According to r²SCAN, YAg3Zn8 (space group P3m1, #156) has a (ρλ)_max (worst transport axis) of 18.5 ×10⁻¹⁶ Ω m².
According to r²SCAN, Sr2ZnGa (space group P4/mmm, #123) has a (ρλ)_max (worst transport axis) of 18.2 ×10⁻¹⁶ Ω m².
According to r²SCAN, Mg3RhIn2 (space group Cmmm, #65) has a (ρλ)_max (worst transport axis) of 14.3 ×10⁻¹⁶ Ω m².
At the r²SCAN level, Ca4Ga2Ge5 (space group P2/m, #10) shows a (ρλ)_max (worst transport axis) of 38.4 ×10⁻¹⁶ Ω m².
According to r²SCAN, Sc8P3NSe4 (space group R-3m, #166) has a (ρλ)_max (worst transport axis) of 37.6 ×10⁻¹⁶ Ω m².
According to r²SCAN, LaCuAl6 (space group P4/mmm, #123) has a (ρλ)_max (worst transport axis) of 31.0 ×10⁻¹⁶ Ω m².
According to r²SCAN, LaCoPdAs2 (space group P4/nmm, #129) has a (ρλ)_max (worst transport axis) of 36.2 ×10⁻¹⁶ Ω m².
According to r²SCAN, FeNi4Pt3 (space group Immm) has a (ρλ)_max (worst transport axis) of 13.0 ×10⁻¹⁶ Ω m² and a spin polarization of the current of 46 %.